Calculated properties

Calculations on the reaction SiClF2* → SiClF* + F* on Si-terminated HfSi(210) (axes b < c < a) with rev-vdW-DF2 yield a length of the breaking F-Si bond in the transition state of 2.44 angstrom, an abs(ν_imag) at the TS, rigid slab of 135 cm-1, a q_ads(TS), net Bader charge of -0.98 e and a ΔE_ZPE‡ for the forward reaction of -0.02 eV.